Computed values

Calculations on the reaction Mo(CH2CHCH2)Cp(CO)2* → Mo(cyclo[CCHCHCHCH])(CH2CHCH2)(CO)2* + H* on Mo(321) precovered with 1.8 (Cp) per nm² (1.67 nm² cell) with harmonic transition-state theory on rev-vdW-DF2 (remark: this method missed its lab check on clean surfaces' barriers; an adsorbate's ring lies on the surface, and has nearly left its metal; it may split as it lands; may be too fast, as any rise to the separated fragments isn't counted) yield a log₁₀ of the forward rate constant k_f (s⁻¹) at 200 °C of 4.6, a log₁₀ of the forward rate constant k_f (s⁻¹) at 300 °C of 6.1 and a log₁₀ of the forward rate constant k_f (s⁻¹) at 400 °C of 7.1.

With harmonic transition-state theory on rev-vdW-DF2, we obtain for the reaction RuCp2* → Ru(Cp)* + (Cp)* on Ru(10-15) precovered with 1.8 (Cp) per nm² (1.69 nm² cell) (remark: this method missed its lab check on clean surfaces' barriers; an adsorbate's ring lies on the surface, and has nearly left its metal; may be too fast, as any rise to the separated fragments isn't counted) a log₁₀ of the forward rate constant k_f (s⁻¹) at 200 °C of 10.8, a log₁₀ of the forward rate constant k_f (s⁻¹) at 300 °C of 11.3 and a log₁₀ of the forward rate constant k_f (s⁻¹) at 400 °C of 11.6.